PBEsol predicts that As incorporated on the Ga sublattice (As_Ga) in indium gallium zinc oxide (space group R3m) (ordered structure, neutral charge state) has a shortest As–O distance around As (×2) of 1.99 angstrom, a stretching force constant between arsenic and each of its 2 nearest oxygen atoms of 4.6 eV/Å², an As–O distance (3rd nearest O atom) of 2.04 angstrom, an As–O stretching force constant for the 3rd nearest O atom of 3.3 eV/Å², a separation between arsenic and its 4th closest neighboring oxygen atom of 2.05 angstrom and a bond-stretching force constant k between As and its 4th closest O atom of 0.8 eV/Å².

optB88-vdW//rev-vdW-DF2 predicts that the reaction Ta(N(CH3)2)5(NH3)* → Ta(N(CH3)2)5* + NH3* on N-terminated ε-TaN(10-11) (remark: this method puts whole depositions too far uphill) has a ΔEr (each adsorbed species calculated separately) of -2.31 eV.